Simulation summary

rhombohedral IrNaSe2 (R-3m, no. 166); LDA; CBM effective mass: 0.26 m₀
tetragonal Ba5Sb2OS (P4/mmm, no. 123); HSE; ΔH_f: -1.8 eV per atom
V3NbC2N2 (Pmm2); r²SCAN; V/N: 9 Å3/atom
trigonal PtSnHfS6 (P3m1, no. 156); r²SCAN (remark: doubtful: it includes the strain energy of another functional's geometry); ΔH_f: -0.9 eV per atom
rhombohedral AlCu2Ba (R-3m, no. 166); r²SCAN; lowest zone-center optical phonon frequency (negative if imaginary): 54.85 1/cm
tetragonal Be4CsAs3 (P4/mmm, no. 123); PBE0; theoretical minimum vertical band gap: 2.083 eV
tetragonal GeSi2 (I4_1/amd, no. 141), +1% uniaxial strain along [100]; PET-OMat-S (machine-learned potential); strain energy: 0.878 meV/atom; σ (uniaxial, tension positive): 1.349 GPa
Ta2CN (Cmc21); HSE (remark: doubtful: it includes the strain energy of another functional's geometry); ΔH_f: -0.8 eV per atom
cubic MnSrBaTeO6 (F-43m, no. 216); PBEsol+DMFT (remark: not the ground state); largest paramagnetic-state d-shell local moment at long times: 4.787 μB; largest unscreened (instantaneous) d-shell local moment: 4.810 μB
tetragonal PtRb2F4Cl2 (I4/mmm, no. 139); TPSS (remark: doubtful: it includes the strain energy of another functional's geometry); ΔH_f: -1.8 eV per atom
hexagonal SnCu3 (P6_3/mmc, no. 194), +2% biaxial strain in the (0001) plane; PET-OMAD-S (machine-learned potential); strain energy: 4.410 meV/atom; mean in-plane normal stress in the tension-positive convention: 2.403 GPa
orthorhombic Al3La2C (Imm2, no. 44); GGA-PBEsol (remark: without LO-TO splitting); top zone-centre optical mode: 589 1/cm